compound	system	theory	remark	result
Si(OEt)4 adsorbed on Si0.5Ge0.5(100)-(2×1), with one H on each dimer atom	undissociated, 0.82 molecules/nm²	r²SCAN+rVV10	not checked against measurements; one random arrangement of the alloy	adsorption energy, defined as E(adsorbate/surface) − E(surface) − E(free adsorbate) -0.58 eV
atomic Cl adsorbed on Al/Ni-terminated NiAl(110) precovered with 8.5 Cl per nm²	A = 0.94 nm²	RPBE//rev-vdW-DF2	the same calculation in rev-vdW-DF2 missed its lab check on clean surfaces	energy of adsorption (negative = exothermic) -1.69 eV; shift in adsorption energy vs. the clean surface (positive if weaker) 1.09 eV
MoOCl4 on Si-terminated tetragonal MoSi2(112) with 7.3 preadsorbed H atoms per nm²	A = 1.24 nm²	r²SCAN+rVV10//rev-vdW-DF2	the same calculation in rev-vdW-DF2 missed its lab check on clean surfaces; the layer rearranges into a higher form than its reference, and a lower one may exist	energy of adsorption (negative = exothermic) -2.56 eV
N2(ads) on F-precovered Rh(111) with an F areal density of 11.9 × 10^14 cm⁻²	A = 1.01 nm²	r²SCAN+rVV10//rev-vdW-DF2	the same calculation in rev-vdW-DF2 missed its lab check on clean surfaces; the slab's lower magnetic state isn't used	energy of adsorption (negative = exothermic) -0.63 eV; shift in adsorption energy vs. the clean surface (positive if weaker) 0.13 eV
CoCp2 adsorbed on α-cristobalite SiO2(101) with 2.4 OSiMe3 and 2.4 OH per nm²	undissociated, 0.61 molecules/nm²	ωB97M-V//r²SCAN+rVV10	not checked against measurements; distant slab atoms move, so it may depend on the cell's size; one of several forms of this termination	adsorption energy, defined as E(adsorbate/surface) − E(surface) − E(free adsorbate) -0.53 eV
(benzene)(1,3-cyclohexadiene)ruthenium adsorbed on Mo(110), with half a layer of O in threefold hollows (2×1)	undissociated, 0.89 molecules/nm²	r²SCAN+rVV10 in VASP	not checked against measurements; partly dissociated, with a bond stretched by over 18%; at best metastable, as a reacted form is lower in r2SCAN+rVV10	adsorption energy, defined as E(adsorbate/surface) − E(surface) − E(free adsorbate) -1.12 eV
pyridine adsorbed on Si(100)-(2×1), with one NH2 and one H on each dimer, and every NH2 on the same side of the row	undissociated, 0.85 molecules/nm²	HSE06-D3//r²SCAN+rVV10	not checked against measurements	adsorption energy, defined as E(adsorbate/surface) − E(surface) − E(free adsorbate) -0.58 eV
AlEt3 adsorbed on β-Si3N4(0001) with 6.0 NH2 and 6.0 NH per nm²	undissociated, 0.67 molecules/nm²	RPBE-D3//r²SCAN+rVV10	not checked against measurements; counts from the monomer, though the vapour can be largely dimers	adsorption energy, defined as E(adsorbate/surface) − E(surface) − E(free adsorbate) -1.51 eV
Ti(CH3CH(CH3)O)4(ads) on Al3Ti(110) (Al termination)	-	r²SCAN+rVV10//rev-vdW-DF2	the same calculation in rev-vdW-DF2 missed its lab check	energy of adsorption (negative = exothermic) -3.49 eV; formation energy referenced to solid Ti and gas-phase CH4, H2O and H2 1.60 eV
SiBrI3 adsorbed on Si-terminated TiSi(210) (axes b < c < a)	-	optB88-vdW//rev-vdW-DF2	the same calculation in rev-vdW-DF2 missed its lab check; an adsorbate has partly split; some starts fell apart, so it may be short-lived	energy of adsorption (negative = exothermic) -2.52 eV; formation energy (gas-phase reference states: HBr, SiH4, HI, H2) -5.33 eV
otherwise clean buckled-dimer Ge(100)-p(2×2) slab with adsorbed atomic Br	0.78 adsorbates per nm²	HSE06-D3//r²SCAN+rVV10	the same calculation in r2SCAN+rVV10 missed its lab check	adsorption energy, defined as E(adsorbate/surface) − E(surface) − E(free adsorbate) -3.00 eV; Ead referenced to 0.5 Br2 -1.85 eV
SiBr4 on an amorphous Al2O3 film surface with [OH] = 7.2 nm⁻²	undissociated, 0.90 molecules/nm²	RPBE-D3//r²SCAN+rVV10	not checked against measurements; one small patch, and a learned potential made the glass; the surface is metastable, as it has a lower form; at best metastable, as a reacted form is lower in r2SCAN+rVV10	adsorption energy, defined as E(adsorbate/surface) − E(surface) − E(free adsorbate) -0.79 eV
SiH4 adsorbed on AlN(0001), with NH2 on three in four of the top Al atoms and NH3 on the rest	coverage 1.00 per nm², intact	r²SCAN+rVV10	not checked against measurements; the slab has an unscreened polarization field	adsorption energy, defined as E(adsorbate/surface) − E(surface) − E(free adsorbate) -0.23 eV
Ru(0001) with adsorbed SiHCl3	-	RPBE//rev-vdW-DF2	the same calculation in rev-vdW-DF2 missed its lab check; some starts fell apart, so it may be short-lived	energy of adsorption (negative = exothermic) 0.76 eV; formation energy taking HCl(g), SiH4(g) and H2(g) as reference states -1.38 eV
W(110) with adsorbed BCl3	-	RPBE//rev-vdW-DF2	the same calculation in rev-vdW-DF2 missed its lab check	energy of adsorption (negative = exothermic) -0.90 eV; formation energy taking HCl(g), BH3(g) and H2(g) as reference states -3.03 eV
HCN adsorbed on Ir(111) precovered with 6.8 CN per nm²	1.03 nm² cell	RPBE//rev-vdW-DF2	the same calculation in rev-vdW-DF2 missed its lab check on clean surfaces; the search may have missed a lower arrangement of the layer	energy of adsorption (negative = exothermic) -0.75 eV; shift in adsorption energy vs. the clean surface (positive if weaker) -0.08 eV
CpH adsorbed on Si-terminated PtSi(011) (axes b < a < c)	-	optB88-vdW//rev-vdW-DF2	the same calculation in rev-vdW-DF2 missed its lab check	energy of adsorption (negative = exothermic) -2.17 eV; reaction energy of formation from gaseous CH4 and gaseous H2 3.80 eV
ZrCl4 on hydroxylated m-HfO2(-111) (2.3 terminal OH, 2.3 bridging OH, 2.3 H2O per nm²)	undissociated, 0.76 molecules/nm²	RPBE-D3//r²SCAN+rVV10	not checked against measurements; a bond of the surface opens	adsorption energy, defined as E(adsorbate/surface) − E(surface) − E(free adsorbate) -1.94 eV
H2S adsorbate on the clean (111) surface of gold	undissociated, 0.86 molecules/nm²	vdW-DF2	the same calculation in r2SCAN+rVV10 missed its lab check; the real surface's reconstruction is left out	adsorption energy, defined as E(adsorbate/surface) − E(surface) − E(free adsorbate) -0.30 eV
(benzene)(1,3-cyclohexadiene)ruthenium adsorbed on bare β-Mo2N(001)	coverage 0.69 per nm², intact	r²SCAN+rVV10	this method missed its lab check; partly dissociated, with a bond stretched by over 18%; the surface is metastable, as it has a lower form	adsorption energy, defined as E(adsorbate/surface) − E(surface) − E(free adsorbate) -3.07 eV
trisilylamine adsorbed on bare monoclinic ZrO2(-111)	undissociated, 0.75 molecules/nm²	RPBE-D3//r²SCAN+rVV10	not checked against measurements; at best metastable, as a reacted form is lower in r2SCAN+rVV10	adsorption energy, defined as E(adsorbate/surface) − E(surface) − E(free adsorbate) -1.14 eV
Ti(CH3CH(CH3)O)4 adsorbed on Al-terminated γ-TiAl(110)	-	r²SCAN+rVV10//rev-vdW-DF2	the same calculation in rev-vdW-DF2 missed its lab check; the slab's lower magnetic state isn't used	energy of adsorption (negative = exothermic) -3.61 eV; formation energy referenced to solid Ti and gas-phase CH4, H2O and H2 1.47 eV
chlorine atom bound to the bare copper(100) surface	0.99 adsorbates per nm²	rev-vdW-DF2	the same calculation in r2SCAN+rVV10 missed its lab check	adsorption energy, defined as E(adsorbate/surface) − E(surface) − E(free adsorbate) -3.57 eV; Ead referenced to 0.5 Cl2 -2.16 eV
Ni(CO)4 adsorbed on Ni/Si-terminated NiSi(111) precovered with 2.6 H per nm²	1.16 nm² cell	rev-vdW-DF2	this method missed its lab check on clean surfaces; an adsorbed state may be short-lived	energy of adsorption (negative = exothermic) -0.86 eV; shift in adsorption energy vs. the clean surface (positive if weaker) 0.29 eV
SiF3N(CH3)2 adsorbed on Co/Si-terminated CoSi(100)	-	RPBE//rev-vdW-DF2	the same calculation in rev-vdW-DF2 missed its lab check	energy of adsorption (negative = exothermic) 0.24 eV; formation energy referenced to gas-phase CH4, NH3, SiH4, HF and H2 -1.41 eV
Si2Cl6 adsorbed on Si-terminated NbSi2(10-12) precovered with 3.9 CH3O per nm²	1.53 nm² cell	r²SCAN+rVV10//rev-vdW-DF2	the same calculation in rev-vdW-DF2 missed its lab check on clean surfaces; the surface itself rearranges; the layer rearranges into a higher form than its reference, and a lower one may exist; an adsorbed state may be short-lived	energy of adsorption (negative = exothermic) -0.73 eV
H2O on H-terminated diamond(100)-(2×1), one H per dimer atom	undissociated, 0.99 molecules/nm²	RPA+rSE@PBEsol//r²SCAN+rVV10	not checked against measurements	adsorption energy, defined as E(adsorbate/surface) − E(surface) − E(free adsorbate) -0.13 eV
InEt3 adsorbed on bare β-Ga2O3(010)	coverage 0.73 per nm², intact	r²SCAN+rVV10	not checked against measurements; partly dissociated, with a bond stretched by over 18%; the surface is metastable, as it has a lower form; at best metastable, as a reacted form is lower in r2SCAN+rVV10; a bond of the surface opens	adsorption energy, defined as E(adsorbate/surface) − E(surface) − E(free adsorbate) -2.59 eV
adsorbed TiI4 on Si/Ti-terminated Ti5Si3(0001)	-	r²SCAN+rVV10//rev-vdW-DF2	the same calculation in rev-vdW-DF2 missed its lab check; run without spin, with rev-vdW-DF2's change with spin added; the program warned about an electronic state; some starts fell apart, so it may be short-lived	energy of adsorption (negative = exothermic) -3.75 eV; formation energy relative to Ti(s), HI(g) and H2(g) -8.52 eV
Hf(MeCp)2Me(OMe) adsorbed on bare TiN(100)	coverage 0.56 per nm², intact	rev-vdW-DF2	the same calculation in r2SCAN+rVV10 missed its lab check	adsorption energy, defined as E(adsorbate/surface) − E(surface) − E(free adsorbate) -1.06 eV
PH3 on defective single-layer MoS2 (unsupported), with 1 in 16 S sites of the top S layer vacant	undissociated, 0.72 molecules/nm²	r²SCAN+rVV10	not checked against measurements	adsorption energy, defined as E(adsorbate/surface) − E(surface) − E(free adsorbate) -0.23 eV
ZrCl4 adsorbed on amorphous InGaZnO4 with 6.9 OH per nm²	coverage 0.86 per nm², intact	RPBE-D3//r²SCAN+rVV10	not checked against measurements; one small patch, and a learned potential made the glass; the surface is metastable, as it has a lower form; a bond of the surface opens	adsorption energy, defined as E(adsorbate/surface) − E(surface) − E(free adsorbate) -2.40 eV